gaseous IrCp(CO)(PF3), name: carbonyl(cyclopentadienyl)(trifluorophosphine)iridium by ωB97M-V//ωB97X-D3(BJ) (remark: not checked against measurements) => vertical IP 7.79 eV, IP_ad 7.36 eV, adiabatic electron affinity 0.33 eV, vertical electron detachment energy of the anion 1.53 eV
amorphous indium gallium zinc oxide with an atomic ratio of In:Ga:Zn = 3:1:1, O atom (bonded to 3 In and 1 Ga; 3.40 Å from the defect) at an O vacancy holding one H (charge +1; as H on metal; the missing O was bonded to 2 In and 2 Zn; nearest metals Zn at 2.0 Å, In at 2.1 Å, In at 2.4 Å, Zn at 2.6 Å and Zn at 3.1 Å) by HSE06 on r2SCAN geometries (remark: such values missed their lab check; a learned potential made the glass) => nuclear quadrupole coupling constant C_Q of ¹⁷O -1.75 MHz
hydrogen interstitial (H_i) in a-In-Ga-Zn-O with In:Ga:Zn = 1:4:1, Fermi level at the conduction band minimum, against ½H2 by DFT-r2SCAN (remark: a learned potential made the glass; not checked against measurements) => σ(E_f) over sites, q = +1 0.25 eV, standard deviation of the formation energy over sites in charge state -1 (only hydride configurations counted for charge -1) 0.40 eV
Pt_3/Gr, lowest flat-lying form by r2SCAN+rVV10 => r_min(Pt-Pt) within the cluster 2.45 Å, closest contact with a surface C atom 2.08 Å, Q_Bader of the cluster -0.05 e, ms of the cluster (Hirshfeld, net) 0.1 μB, E_adh (vs. isolated cluster at its as-adsorbed geometry, positive if bound) 1.88 eV
carbon–tungsten neutral-atom pair in isolation, lowest electronic state found, head-on collision, by centre-of-mass energy by scalar-relativistic r2SCAN (remark: not checked against measurements; lacks spin-orbit coupling, which matters here) => internuclear separation at closest approach for E = 1 eV 1.332 Å, internuclear separation at closest approach for E = 3 eV 1.292 Å, internuclear separation at closest approach for E = 10 eV 1.194 Å, internuclear separation at closest approach for E = 30 eV 1.043 Å, internuclear separation at closest approach for E = 100 eV 0.837 Å
amorphous HfAl2O5 network, reaction Al-O + H2O → Al-OH + H-O of one molecule with one Al-O bond, lowest found in a search over such bonds by rev-vdW-DF2 on r2SCAN+rVV10 geometries (remark: the same calculation in r2SCAN+rVV10 missed its lab check on reaction energies; a learned potential made the glass; the search is unsure in glasses with a metal; the attacked bond doesn't fully break) => energy of reaction from the separated gas molecule and glass, negative when energetically favored -0.58 eV
the gas-phase dissociative ionization e⁻ + TeCl(NMe2) → TeCl + NMe2⁺ + 2 e⁻ by r2SCAN-D4//ωB97X-D3(BJ) (remark: not checked against measurements; a ground state's spin is unsure; the ion is taken intact, though it has a lower isomer) => 0 K thermochemical threshold energy 10.40 eV
S at the Σ11 (113)[1-10] symmetric tilt grain boundary in fcc Ir, one solute atom per 0.86 nm² by DFT-r2SCAN (remark: not checked against measurements) => solute energy at the fracture surface, left in place after cleavage, relative to substitutional solution in bulk Ir (negative = segregates) -4.97 eV
amorphous Ta2O5 film surface with an areal OH density of 4.7/nm², reaction O-H* + HfCp2Me2 → O-Hf(C5H5)2Me* + CH4 (HfCp2Me2 = bis(cyclopentadienyl)dimethylhafnium), 1.27 nm² cell by r2SCAN+rVV10 (remark: one patch of a glass that a learned potential made; the slab has a lower form) => final-state (FS) bond length of the new Hf–O bond 2.03 Å
gas-phase dissociation InMe2(nPr)⁺ → InMe(nPr) + CH3⁺ by ωB97M-V//ωB97X-D3(BJ) (remark: not checked against measurements) => D(0 K) 4.91 eV
gas-phase dissociation CH2NHMe → CH2=NH + CH3, parent molecule: methylaminomethyl radical by B2GP-PLYP-D3(BJ)//ωB97X-D3(BJ) (remark: not checked against measurements) => BDE(0 K) 0.82 eV
near-interface V_O, a-Al2O3 on bixbyite In2O3(001), 0.0 Å into the bixbyite In2O3 from interface 1, total charge +1, reaction: H in the O vacancy → the vacancy + H on a nearby anion by HSE06 + transition-state theory with a kT/h prefactor (remark: one path at one site in one model; the products have a lower arrangement; not checked against measurements) => log10 kr (s⁻¹, ZPE-corrected, T = 125 °C) 0.0, log10 kr (s⁻¹, ZPE-corrected, T = 400 °C) 5.5